zirconium molybdate (ZrMo2O8) (space group P-3m1) was studied in rev-vdW-DF2, where its electron band mass equals 0.85 m_0.
Within r2SCAN, WAlO4 (space group C2/m) (+1.2% biaxial strain in the (001) plane) (remark: doubtful) is found to have an electron band mass of 3.87 m_0.
Within r2SCAN, Rb2Se5 (space group C2/m) is found to have an electron band mass of 0.65 m_0.
RbPbBr3 (space group R-3c) was studied in r2SCAN, where its electron band mass equals 0.43 m_0.
cadmium aluminate (CdAl2O4) (space group Imma) (+4.5% biaxial strain in the (001) plane, other dimensions held) was studied in PBEsol, where its electron band mass equals 0.26 m_0.
Within r2SCAN, Pb2Mg2SSe3 (space group P4mm) (+3% biaxial strain in the (110) plane, other dimensions held) is found to have an electron band mass of 0.40 m_0.
CaMoO4 (space group I41/a) (at 16 GPa) was studied in TASK, where its electron band mass equals 3.91 m_0.
Al2H2FBr3 (space group P3m1) was studied in LDA (remark: doubtful), where its electron band mass equals 0.65 m_0.